Simulation summary

* dicobalt carbide [Pnnm, No. 58]: r2SCAN meta-GGA largest atomic moment 0.69 μB, magnetisation 0.00 T, size of the spin polarisation at Fermi level 0.00 %, lead of parallel spins over the best other order -19 meV per magnetic atom
* Pd3Cl8 [R-3m]: r2SCAN meta-GGA largest atomic moment 0.74 μB, magnetisation 0.00 T, size of the spin polarisation at Fermi level 0.00 %, lead of parallel spins over the best other order -6.5 meV per magnetic atom
* BaCrP [P4/nmm, No. 129]: r2SCAN+rVV10 largest atomic moment 3.04 μB, magnetisation 0.00 T, size of the spin polarisation at Fermi level 0.00 %, lead of parallel spins over the best other order -277 meV per magnetic atom
* Mg₃Fe₈Ti(SO₄)₈F₈ [P1, No. 1]: r2SCAN+U (remark: the magnetic order is undecided) largest atomic moment 3.49 μB, magnetisation 0.03 T, lead of parallel spins over the best other order -15 meV per magnetic atom